According to r²SCAN+D3(BJ), triclinic ordered Hf0.25Ti0.25Zr0.5S0.5Se1.5 (space group P1) (remark: doubtful) has an effective mass of electrons of 0.57 m₀. According to LAK, monoclinic BaSrPdPtH8 (space group Cm) has an effective mass of electrons of 0.36 m₀. According to HSE06, In2Ga2AlAs5 (space group Imm2) has an effective mass of electrons of 0.06 m₀. According to PBEsol, double perovskite Ba2MgTeO6 has an effective mass of electrons of 0.34 m₀.